Computed values

## reaction Ir(CH2CHCHCH2)(Cp)* → Ir(CH2CHCCH2)(Cp)* + H* on Ir(211)
RPBE//rev-vdW-DF2 results
remark: this method puts whole depositions too far uphill
reaction energy (each species adsorbed separately): -1.40 eV